First-principles data

With GW (G0W0@HSE06), we obtain for TiSnPtSe6 (Cm) a calculated Eg^dir of 1.378 eV. Calculations on BaMg2SeS2 (#71) (+3% uniaxial strain along [001], other dimensions held) with HISS yield a calculated Eg^dir of 3.090 eV. As measured, BaAl2S4 (cubic, Pa-3) has a band gap of 4.1 eV. With mTASK, we obtain for BaAl2S4 (#97) a calculated Eg^dir of 6.029 eV. With GW (G0W0@r2SCAN), we obtain for ordered In0.5Al0.5Te (#8) a calculated Eg^dir of 1.047 eV. Calculations on In2Ga2AlAs5 (#119) (+1.6% biaxial strain in the (001) plane) with HSE06 hybrid DFT yield a calculated Eg^dir of 0.991 eV, an E(ε) − E(0) of 4.023 meV atom⁻¹ and an average in-plane normal stress (+ tensile, − compressive) of 1.579 GPa. With HSE06 hybrid DFT, we obtain for InGaAlP3 (#8) a calculated Eg^dir of 2.424 eV and a directionally averaged hole effective mass (harmonic mean) of 0.292 m_e. With DFT (PBEsol), we obtain for PtHgF6 (#148) a calculated Eg^dir of 1.765 eV. Calculations on BaHfV2O8 (#164) with DFT (PBEsol) yield a calculated Eg^dir of 3.070 eV. Calculations on ordered Sn0.125Si0.875 (#115) with PBE0 yield a calculated Eg^dir of 1.659 eV. With GW (G0W0@HSE06), we obtain for NaAgCdGeSe4 (#82) a calculated Eg^dir of 2.228 eV. With HSE06 hybrid DFT, we obtain for SnHfO3 (#160) (-4.5% biaxial strain in the (0001) plane, other dimensions held) a calculated Eg^dir of 3.560 eV. With HSE06 hybrid DFT, we obtain for CdZn3S3Te (#156) a calculated Eg^dir of 1.131 eV. Calculations on Ag2ScGaSSe3 (#1) with r2SCAN meta-GGA yield a calculated Eg^dir of 2.018 eV. With HSE06 hybrid DFT, we obtain for AgGa3As2Se2 (#115) (-1.2% biaxial strain in the (110) plane) a calculated Eg^dir of 0.904 eV, an E(ε) − E(0) of 1.951 meV atom⁻¹ and an average in-plane normal stress (+ tensile, − compressive) of -1.095 GPa. With r2SCANh, we obtain for C6H4ClNO2 (P1) a calculated Eg^dir of 4.428 eV. Calculations on LuTlSSe (#187) with B1WC yield a calculated Eg^dir of 2.991 eV. Calculations on BeCd2Te3 (#156) (+2.4% biaxial strain in the (0001) plane, other dimensions held) with DD-r2SCANH+SOC yield a calculated Eg^dir of 1.864 eV. Calculations on CdPb3S2Se2 (#25) with SCAN yield a calculated Eg^dir of 0.466 eV. With SCAN+rVV10, we obtain for AlNbO4 (#65) (+3% uniaxial strain along [100]) a calculated Eg^dir of 1.715 eV. Calculations on VN (I41md) with HSE06 hybrid DFT yield a calculated Eg^dir of 0.616 eV. With HSEsol, we obtain for Hf4PtS6Se4 (#156) a calculated Eg^dir of 1.762 eV. With DFT (PBEsol), we obtain for BaCa2Br6 (#162) (-1.2% uniaxial strain along [0001]) a calculated Eg^dir of 4.657 eV. With SCAN, we obtain for BaCdSe2 (#194) a calculated Eg^dir of 1.486 eV. Calculations on SbF3 (#40) (at 1 GPa) with rVV10 (remark: doubtful: it relaxed to a cell whose proportions differ from the given one's by over 8%) yield a calculated Eg^dir of 4.719 eV.